{"compound": "ordered Mg0.5Zn0.5Se", "space_group": "Cm", "method": "DFT (r2SCAN)", "mean distance d_avg of the 4 nearest atoms from the Se site [Å]": 2.516}
{"compound": "AgAlSe2 (silver aluminum diselenide)", "space_group": "Pm", "method": "DFT (PBEsol)", "mean distance d_avg of the 4 nearest atoms from the Se site [Å]": 2.585}
{"compound": "Cd5Zn3Se8", "space_group": "Cm", "method": "DFT (PBE)", "mean distance d_avg of the 4 nearest atoms from the Se site [Å]": 2.612}
{"compound": "ordered Mg0.25Zn0.75Se", "space_group": "Cm", "method": "DFT (PBE)", "mean distance d_avg of the 4 nearest atoms from the Se site [Å]": 2.515}